Simulation summary

With PBE0@PBE, we obtain for SrSnBr4 in P4/nmm (at 3 GPa) a calculated bandgap of 3.9 eV.